First-principles data

Compound & Symmetry & Case & Theory & Result \\
\hline
Ag$_{11}$AlTcO$_{4}$(PO$_{4}$)$_{3}$ & P1 & - & r2SCAN & maximum local magnetic moment 2.06 Bohr magnetons; saturation magnetic polarisation J$_{s}$ 0.00 T; min(E$_{non}$-FM) − E$_{FM}$ -1 meV per magnetic atom \\
hcp holmium & - & (0001) face & r2SCAN & E$_{surf}$ 1.1 J/m2 \\
BeWH$_{4}$CO$_{4}$ & F-43m & - & r2SCAN+rVV10 & shear elastic modulus 33 GPa; modulus of elasticity 88 GPa \\
GeNb$_{2}$Se$_{4}$ & P2$_{1}$/c & - & r2SCAN+rVV10 & heat of formation -0.8 eV per atom \\